Simulation summary

gaseous InO(OH), name: hydroxooxoindium by binary-encounter-Bethe (BEB) theory on Hartree-Fock orbitals with an ωB97M-V threshold (remark: not checked against measurements) -> total electron impact ionisation cross-section at 10 eV 0.134 Å², total electron impact ionisation cross-section at 12 eV 0.603 Å², total electron impact ionisation cross-section at 15 eV 1.44 Å², total electron impact ionisation cross-section at 20 eV 2.90 Å², total electron impact ionisation cross-section at 30 eV 4.89 Å², total electron impact ionisation cross-section at 50 eV 6.97 Å²
gaseous W(CO)5, name: pentacarbonyltungsten by binary-encounter-Bethe (BEB) theory on Hartree-Fock orbitals with an ωB97M-V threshold (remark: not checked against measurements; its ionization threshold is unsure; Hartree-Fock's electronic state may differ from DFT's) -> total electron impact ionisation cross-section at 10 eV 1.11 Å², total electron impact ionisation cross-section at 12 eV 2.22 Å², total electron impact ionisation cross-section at 15 eV 3.56 Å², total electron impact ionisation cross-section at 20 eV 6.09 Å², total electron impact ionisation cross-section at 30 eV 11.6 Å², total electron impact ionisation cross-section at 50 eV 16.6 Å²
gaseous SiCl2(NCO), name: dichloro(isocyanato)silicon by binary-encounter-Bethe (BEB) theory on Hartree-Fock orbitals with an ωB97M-V threshold (remark: not checked against measurements) -> total electron impact ionisation cross-section at 10 eV 0.121 Å², total electron impact ionisation cross-section at 12 eV 0.329 Å², total electron impact ionisation cross-section at 15 eV 1.21 Å², total electron impact ionisation cross-section at 20 eV 3.77 Å², total electron impact ionisation cross-section at 30 eV 7.79 Å², total electron impact ionisation cross-section at 50 eV 11.3 Å²
gaseous MoHCl2, name: dichlorohydridomolybdenum by binary-encounter-Bethe (BEB) theory on Hartree-Fock orbitals with an ωB97M-V threshold (remark: not checked against measurements; Hartree-Fock's electronic state may differ from DFT's) -> total electron impact ionisation cross-section at 10 eV 0.0640 Å², total electron impact ionisation cross-section at 12 eV 0.238 Å², total electron impact ionisation cross-section at 15 eV 1.42 Å², total electron impact ionisation cross-section at 20 eV 4.28 Å², total electron impact ionisation cross-section at 30 eV 7.81 Å², total electron impact ionisation cross-section at 50 eV 10.5 Å²
gaseous RuI3, name: ruthenium triiodide by binary-encounter-Bethe (BEB) theory on Hartree-Fock orbitals with an ωB97M-V threshold (remark: not checked against measurements; Hartree-Fock's electronic state may differ from DFT's) -> total electron impact ionisation cross-section at 10 eV 0.199 Å², total electron impact ionisation cross-section at 12 eV 1.73 Å², total electron impact ionisation cross-section at 15 eV 5.37 Å², total electron impact ionisation cross-section at 20 eV 10.2 Å², total electron impact ionisation cross-section at 30 eV 15.7 Å², total electron impact ionisation cross-section at 50 eV 18.9 Å²
gaseous FeF(CO)4, name: tetracarbonylfluoroiron by binary-encounter-Bethe (BEB) theory on Hartree-Fock orbitals with an ωB97M-V threshold (remark: not checked against measurements; its ionization threshold is unsure; Hartree-Fock's electronic state may differ from DFT's) -> total electron impact ionisation cross-section at 10 eV 0.139 Å², total electron impact ionisation cross-section at 12 eV 0.285 Å², total electron impact ionisation cross-section at 15 eV 0.579 Å², total electron impact ionisation cross-section at 20 eV 1.93 Å², total electron impact ionisation cross-section at 30 eV 5.99 Å², total electron impact ionisation cross-section at 50 eV 10.5 Å²
gaseous RuMeCl2, name: dichloro(methyl)ruthenium by binary-encounter-Bethe (BEB) theory on Hartree-Fock orbitals with an ωB97M-V threshold (remark: not checked against measurements; Hartree-Fock's electronic state may differ from DFT's) -> total electron impact ionisation cross-section at 10 eV 0.117 Å², total electron impact ionisation cross-section at 12 eV 0.569 Å², total electron impact ionisation cross-section at 15 eV 2.20 Å², total electron impact ionisation cross-section at 20 eV 5.40 Å², total electron impact ionisation cross-section at 30 eV 9.74 Å², total electron impact ionisation cross-section at 50 eV 13.3 Å²
gaseous SnMe3Ph, name: trimethyl(phenyl)tin by binary-encounter-Bethe (BEB) theory on Hartree-Fock orbitals with an ωB97M-V threshold (remark: not checked against measurements) -> total electron impact ionisation cross-section at 10 eV 0.403 Å², total electron impact ionisation cross-section at 12 eV 1.62 Å², total electron impact ionisation cross-section at 15 eV 3.97 Å², total electron impact ionisation cross-section at 20 eV 9.62 Å², total electron impact ionisation cross-section at 30 eV 17.6 Å², total electron impact ionisation cross-section at 50 eV 24.1 Å²